DFT results

clean Pt(111) surface, reaction Hf(NMe2)4 → Hf(NMe2)3* + NMe2* (Hf(NMe2)4 = tetrakis(dimethylamido)hafnium) at a full inhibitor layer of butanethiol (bound by BuSH → C4H9S* + ½ H2; 5.4 per nm²), less one molecule per cell,, surface cell area 1.67 nm² by r2SCAN+rVV10 (remark: not checked against measurements; a surface atom is drawn up, over an unknown barrier; the inhibitors move aside, over an unknown barrier) → reaction energy with the products still adsorbed, referenced to the separated reactants 1.32 eV
Pd(CO)2 + CO dissociation channel of the isolated Pd(CO)3 molecule by r2SCAN-D4//ωB97X-D3(BJ) (remark: not checked against measurements) → BDE at 0 K 0.96 eV
free-standing (001) slab of monoclinic (P21/c) HfO2 with 6 cation layers, +1.5% in-plane biaxial strain, unpassivated by r2SCAN on r2SCAN+rVV10 geometries (remark: not checked against measurements) → surface energy σ (mean of both faces, relative to the equally strained crystal) 1.81 J m-2, total energy referenced to the zero-strain bulk monoclinic phase (space group P21/c) 526.6 meV per cation, energy of the equally strained parent crystal relative to the unstrained bulk monoclinic (P21/c) phase 16.4 meV per cation, absolute value of the vacuum-level discontinuity across the film 0.00 eV
Ir/1H-WSe2 monolayer with one upper-face Se monovacancy (one Ir atom, no substrate) by RPBE on r2SCAN+rVV10 geometries (remark: the same calculation in r2SCAN+rVV10 missed its lab check) → binding strength at the deepest site, measured from the isolated atom (positive if bound) 4.81 eV, energy of the transition state for crossing the sheet, with the free atom as zero -1.65 eV, ΔE at the most stable site, relative to an adatom on the defect-free sheet -2.97 eV, energy change from an adatom on the pristine sheet to the transition state for crossing the sheet 0.20 eV
layered hexagonal GaN alloyed with Mg and Ta (25% and 12.5% of the cation sublattice, respectively), flat layers imposed, zero stress, one Ga30Mg12Ta6N48 special quasirandom structure (SQS) by r2SCAN+rVV10 → effective coordination number of nitrogen 4.2, mean bond length of nitrogen atoms 2.017 Å
Hf3Nb2Ga3 in P63/mcm, r2SCAN structure by r2SCAN+SOC + Boltzmann transport with a constant mean free path (remark: the same calculation in r2SCAN missed its lab check; a component's sign depends on the scattering that is assumed) → ordinary low-field Hall coefficient RH for B ∥ a at 295 K (negative for electrons) -9.10 ×10⁻¹⁰ m³/C, low-field ordinary Hall coefficient RH at 295 K for B ∥ c -4.99 ×10⁻¹⁰ m³/C, directional mean of the ordinary Hall coefficient for ωcτ ≪ 1 at 295 K (RH < 0 for electrons) -7.73 ×10⁻¹⁰ m³/C
SiH3Cl adsorbed on bare Mo(110), coverage 0.89 per nm², reacted: split into SiH2 (on Mo), H (on Mo) and Cl (on Mo), 1 Si-H and 1 Si-Cl bonds opened by vdW-DF2 (remark: the same calculation in r2SCAN+rVV10 missed its lab check; other products may be lower) → ΔE_ads, reactive, from the gas phase (exothermic < 0) -2.69 eV
an adlayer of Cp on Ru/Si-terminated CsCl-type RuSi(110), 0.97 nm² cell by rev-vdW-DF2 → work function at a coverage of 1.0 per nm² 4.32 eV, mean net charge per adsorbate from Bader analysis, coverage 1.0 per nm² -0.69 e, work function at a coverage of 2.1 per nm² 3.91 eV, mean net charge per adsorbate from Bader analysis, coverage 2.1 per nm² -0.77 e, work function at a coverage of 3.1 per nm² 4.18 eV, mean net charge per adsorbate from Bader analysis, coverage 3.1 per nm² -0.62 e
electron ionization of gaseous Al(SH)2 with neutral loss of Al(SH) to leave SH⁺ and 2 free electrons by B2GP-PLYP-D3(BJ)//ωB97X-D3(BJ) (remark: not checked against measurements) → reaction threshold energy from thermochemistry at 0 K 12.58 eV
free-standing (-111) slab of monoclinic (P21/c) Hf0.5Zr0.5O2 with 5 cation layers, alternating Hf and Zr planes, 1 O per surface per 44 Å² cell replaced by 2 Cl each by one-shot HSE06 on r2SCAN+rVV10 orbitals and geometries (remark: not checked against measurements; the k-mesh can miss a band edge) → IE (higher-E_vac face) 8.27 eV, depth of the valence band maximum below the lower of the two surface vacuum levels 8.24 eV, electron affinity (E_vac − EC), higher-E_vac face 3.28 eV, χ (surface with lower E_vac) 3.25 eV, computed bandgap energy (counting any surface states) 4.99 eV
wurtzite GaN with Ca on 8.33% of the cation sites and Hf on 8.33% of the cation sites, stress-free, one quasi-random Ga40Ca4Hf4N48 cell by r2SCAN+rVV10 (remark: not checked against measurements) → open-circuit longitudinal sound velocity along the c axis 7.07 km s⁻¹
amorphous HfSiO4, reaction Si-O + H2 → Si-H + H-O of one molecule with one Si-O bond, at one 1.59 Å bond picked for a low transition state, with the attacked Si bonded to 4 O, and the leaving O to 1 Si and 1 Hf at an angle of 103° to the bond, in the product by r2SCAN+rVV10 (remark: a learned potential made the glass; other bonds change too; the attacked bond doesn't fully break) → internuclear distance r between the attacked silicon and the leaving oxygen 1.72 Å, r(Si_attacked–H_mol) for the molecule's attacking atom 1.54 Å, H–H separation between the attacking and transferring atoms of the molecule 2.28 Å, distance between the leaving O and the transferred H 0.97 Å
the reaction 11/3 TiSi2(s) + Ti(CH3)2Cp2(g) → 22/3 SiC(s) + 14/3 TiC(s) + 8 H2(g) by RPBE//rev-vdW-DF2 (remark: this method missed its lab check, putting depositions too far uphill) → electronic energy of reaction -2.27 eV, free energy of reaction, ΔGr, at 200 °C and a partial pressure of 1 bar for each gas -7.18 eV, free energy of reaction, ΔGr, at 300 °C and a partial pressure of 1 bar for each gas -7.84 eV, free energy of reaction, ΔGr, at 400 °C and a partial pressure of 1 bar for each gas -8.51 eV
additional Ba atom in F-doped silica glass (SiOF) with 7% F, EF = E_CBM − Eg/2 by r2SCAN+rVV10 on r2SCAN geometries (remark: not checked against measurements; the glass is a bond-switching model) → ground-state charge state 2 e
polar orthorhombic (Pca21) ZrO2 with Mg on 3.12% of the cation sites and compensating vacancies on 1.56% of the O sites, (111) film at +3% biaxial strain, one quasi-random Zr31MgO63 cell by PBEsol (remark: not checked against measurements; the polar phase is strongly distorted) → a-axis length 5.280 Å, b-axis length 5.123 Å, lattice parameter c 5.116 Å
titanium disilicide (TiSi2) in Cmcm, #63, titanium atoms randomly occupying silicon lattice sites, 6.1 defects per 100 lattice sites, i.e. 9% of the Si sublattice by PBEsol → crystal density 4.21 g/cc, volume dilatation referred to a perfect lattice of as many sites (uncertain by no less than 0.5 percentage points) 1.6 %
gaseous Lu(OH), name: hydroxolutetium by r2SCAN-D4//ωB97X-D3(BJ) (remark: not checked against measurements) → vertical IE 6.45 eV, AIE 6.39 eV
pre-reactive complex of the abstraction AlF3 + SiH3 → AlF2 + SiH3F in the gas phase, 2S+1 = 2 by PW6B95-D3(BJ)//ωB97X-D3(BJ) (remark: not checked against measurements) → enthalpy change from the free reactants at 298 K -42.1 kJ/mol
amorphous In-Ga-Zn-O (In:Ga:Zn = 5:1:3), In atom (bonded to 5 O; 4.00 Å from the defect) at interstitial H (charge -1; as H on metal; nearest metals In at 2.0 Å, In at 2.0 Å, Zn at 2.4 Å, Zn at 2.8 Å and In at 3.6 Å) by HSE06 on r2SCAN geometries (remark: such values missed their lab check, which had only other elements; a learned potential made the glass; usually not the lowest form at this charge; the sign means little, as η is near 1) → nuclear quadrupole interaction constant C_Q(¹¹⁵In) -186 MHz
fragmentation of gaseous GaCl⁺ to Ga⁺ and neutral Cl by ωB97M-V//ωB97X-D3(BJ) (remark: not checked against measurements) → dissociation energy at 0 K 0.74 eV
Si-Si bond cleavage in Si(SiH3)2(OH)-SiH3 (a cluster model of silicon) by F⁻ in aqueous solution, no further explicit waters, etchant at 1 mol/L, associative path by LC-ωPBE-D3(BJ)/SMD//B3LYP-D4 (remark: this method missed its lab check; with so few waters the separated reactants lie too high, so the etchant seems too reactive) → ΔG(separated reactants → product complex) at 25 °C -88.8 kJ/mol
N diffusing outward at the Rh(100) surface, 1.7 N atoms/nm², from the lowest-energy site at a depth of 2.15–4.3 Å to the lowest-energy site within 2.15 Å below the surface by r2SCAN+rVV10 on rescaled rev-vdW-DF2 geometries → energy barrier for the entire pathway, neglecting zero-point vibrational energy 1.40 eV
gas-phase reaction SnH2(AsH3) → SnH2 + AsH3 by ωB97M-V//PBE0-D3(BJ) (remark: not checked against measurements) → reaction enthalpy for bond cleavage at 298 K 48.2 kJ/mol, reaction free energy at 298 K and 1 bar 12 kJ/mol, reaction free energy at 500 K and 1 bar -13 kJ/mol, reaction free energy at 700 K and 1 bar -37 kJ/mol
CH4 adsorbed on the clean Co(0001) surface, adsorbed as the whole molecule, 1.19 per square nanometre by vdW-DF2 (remark: the same calculation in r2SCAN+rVV10 missed its lab check) → adsorbate binding energy Eb (more negative = stronger binding) -0.12 eV
decomposition of adsorbed CH3C to adsorbed CH3 and adsorbed atomic carbon on Si-terminated CoSi2(111) by r2SCAN+rVV10//rev-vdW-DF2 (remark: the same calculation in rev-vdW-DF2 missed its lab check; the surface itself rearranges) → Ea from the adsorbed reactant 2.05 eV
solid Al(iPr-amd)3, molecular crystal, space group R3, 1 formula unit per primitive cell, hypothetical packing copied from the In analogue, an ordered model of a disordered crystal by r2SCAN-D4//rev-vdW-DF2 (remark: the same calculation in rev-vdW-DF2 missed its lab check on differences between like compounds) → static energy of sublimation ΔE_sub, phonons and molecular vibrations excluded 126.6 kJ/mol, enthalpy change on sublimation at 298 K 123.2 kJ/mol, static sublimation energy (D4 dispersion term only) 93.4 kJ/mol
supported Al_5 cluster on θ-TaN(0001) terminated by a complete NH layer at the next N positions, lowest-energy flat-lying configuration by PBEsol (remark: an idealized termination; the flat form isn't level) → shortest intracluster Al–Al distance 2.69 Å, d_min(N_surf) 1.95 Å, Bader charge transfer from the cluster to the support (positive when the cluster loses electrons) 5.07 e, ms of the cluster (Hirshfeld, net) 0.2 Bohr magnetons, metal–support adhesion energy of the whole cluster, with the free cluster held in its adsorbed shape (positive if bound) 7.50 eV
gaseous InMe2(dmae), name: (2-dimethylaminoethoxo)dimethylindium by B2GP-PLYP-D3(BJ)//ωB97X-D3(BJ) (remark: not checked against measurements; the ion is at best metastable; a dipole-bound anion wouldn't show in this basis) → adiabatic EA with rearrangement of the anion -0.22 eV
oxygen vacancy (V_O) in amorphous indium gallium zinc oxide with In:Ga:Zn = 2:1:2, sample #5, 161 atoms by HSE06 + transition-state theory with r2SCAN prefactors (remark: a learned potential made the glass; not checked against measurements; corrected for the glass's own relaxation) → log₁₀(D / cm² s⁻¹) at 100 °C for EF = E_CBM, including trapping at q = 0 -21.8, log₁₀(D / cm² s⁻¹) at 200 °C for EF = E_CBM, including trapping at q = 0 -17.8, log₁₀(D / cm² s⁻¹) at 300 °C for EF = E_CBM, including trapping at q = 0 -15.3, log₁₀(D / cm² s⁻¹) at 400 °C for EF = E_CBM, including trapping at q = 0 -13.5
Ti8C5 in R-3m, #166, structure optimized with r2SCAN by HSE06 → ⟨vF⟩ 3.41 ×10⁵ m/s
PtIn in C2/m, #12, r2SCAN-optimized geometry with lattice parameters b < c < a by r2SCAN+SOC + Boltzmann transport with a constant mean free path (remark: not checked against measurements) → three-axis average of the transverse orbital MR at a field-mean free path product of 100 T nm 1.8 %, three-axis average of the transverse orbital MR at a field-mean free path product of 1000 T nm 53 %, three-axis-averaged longitudinal orbital magnetoresistance at Bλ = 100 T·nm 1.1 %, three-axis-averaged longitudinal orbital magnetoresistance at Bλ = 1000 T·nm 28 %
antiparallel bilayer of HfS2 on ZrS2 in AbC CbA stacking, stacking listed bottom to top, anions in uppercase, layers strained to a common in-plane lattice constant by optB86b-vdW (remark: not checked against measurements) → potential step (top vacuum minus bottom vacuum) 40.5 mV